Compound	Space group	System	Functional	Adsorption energy of intact O2 (RPBE) [eV]
Cu8Si	I4/mmm	(301) surface	RPBE	-0.38
MnIr2(311)	No. 65	-	RPBE	-1.00
Ca2Pt7AlAs3(116)	No. 119	-	RPBE	-1.08
YRhIn5(112)	No. 123	-	RPBE	-2.59
CuAuSn	I4/mmm	(001) surface	RPBE	-0.09
RhBi3(001)	No. 62	-	RPBE	-0.58
LaPd3Sb2(11-3)	No. 12	-	RPBE	-1.91
AuCu3-type YPd3(111)	-	-	RPBE	-1.55